First-principles data

gallium(III) nitride, Ru at an interstitial site, charge +1, spin 1/2, about Cs symmetry, nucleus: N with 4 Ga at 1.90 to 2.07 Å and 1 Ru at 2.33 Å, 2.33 Å from the atom with the most spin
functional: DD-PBE0 on HSE06 geometries
remark: this charge is never the stable one
isotropic ¹⁴N hyperfine coupling a: 44.7 MHz
axial ¹⁴N hyperfine coupling b (A∥ = a + 2b): 3.54 MHz
quadrupole coupling eQVzz/h of ¹⁴N: 0.69 MHz
net spin on the atom (in its Voronoi cell): 0.082 electrons